DFT results

ordered In₀.₃Ga₀.₁Al₀.₆As₀.₆Sb₀.₄ [C2, No. 5] by HSE06 → calculated band gap 1.39 eV
Co2InAg3Ru4 [Amm2] by r2SCAN+rVV10 → net magnetic moment 1.04 μB/atom
Ru3Pd3Al5Sn [Cmm2] by MACE-MPA-0 (machine-learned potential) → volume 14.5 Å³/atom
Fe5Pt2 [C2/m], on the lattice of Fe5Co2 by PBEsol+SOC → calculated band gap 0.00 eV
CdSiP2 [I-42d], -2.4% uniaxial strain along [110], other dimensions held by r2SCAN0+SOC → calculated smallest direct gap 2.784 eV; vs observed: unstrained CdSiP2 (chalcopyrite, I-42d): smallest direct gap 2.65 eV (293 K, thermoreflectance)
Mn₂CoPt₂Pd₃ [Amm2, No. 38], pressure: 10 GPa by PBEsol → density of states within about 0.2 eV of the Fermi level 1.102 states/eV per atom, spin polarisation near the Fermi level 14.77 %, largest spin moment on one atom 3.458 μB
VFe₂Al [P4/mmm, No. 123] by HSE06 → volume 11.3 Å³/atom
ZrPtNi₃Pd [R3m, No. 160] by PBEsol → density of states within about 0.4 eV of the Fermi level 1.060 states/eV per atom
antiperovskite FeCo₃N by PET-OMat-S (machine-learned potential) (remark: without LO-TO splitting) → highest zone-center phonon frequency 599 cm-1
Ru₃PtPdNi₇ [Fmmm, No. 69] by r2SCAN → density of states within about 0.4 eV of the Fermi level 1.645 states/eV per atom
Sr₂Au₄AgSn₃ [P-4m2, No. 115], +1% (001) biaxial strain by HSE06 → density of states within about 0.2 eV of the Fermi level 0.299 states/eV per atom, energy relative to the unstrained cell 0.808 meV/atom, mean in-plane stress, positive in tension 0.581 GPa
Mg3AlB8 [P6/mmm] by PET-MAD-S 1.6 (machine-learned potential) → shear modulus (Hill average) 116.3 GPa, Young's modulus (Hill average) 270.6 GPa, elastic constant C11 394.2 GPa, elastic constant C12 72.41 GPa, elastic constant C13 7.15 GPa, elastic constant C33 277.3 GPa
ordered In₀.₄Al₀.₆As₀.₈Sb₀.₂ [Imm2, No. 44], using the Ga₂Al₃As₄Sb cell parameters by PBEsol → bulk modulus 87 GPa
ordered Cu₂CdSn₀.₅Si₀.₅SSe₃ [Cm, No. 8], +1% uniaxial strain parallel to [001] by rev-vdW-DF2 (remark: doubtful: the gap is so narrow that the bands may be crossed or inverted) → calculated smallest direct gap 0.077 eV
GaAlSe₃ [Cmc2₁, No. 36], +2.4% (010) biaxial strain by B1WC → calculated band gap 2.26 eV
anatase-type zirconia [I4₁/amd, No. 141] by HSE06 → calculated band gap 5.59 eV; vs observed: ZrO2 (phase not stated): band gap 5.8 eV (gate oxide)